DFT results

a mean-field microkinetic model on optB88-vdW//rev-vdW-DF2 (worse than guessing on published processes) predicts that thermally activated ALD of PtSi using Pt(CH3)2(CO)2/SiH3N(CH3)2 cycles on PtSi(011) terminated by silicon (cell edges b < a < c) (doses: 10 Pa for 2 s then 100 Pa for 10 s, with 5 s purges) (remark: this model missed its lab check; growth from the precursor alone may be false; the model has no sink for the precursor's carbon, so any that stays limits growth; saturation is unsure, as dense layers rebuild the surface; no growth of PtSi, with solid C favoured; that may be false, as this functional puts deposition too far uphill; not yet steady) has a net growth per cycle (GPC) of Pt at 200 °C of 0.013 atoms/nm² and a net growth per cycle (GPC) of Si at 200 °C of 0.013 atoms/nm².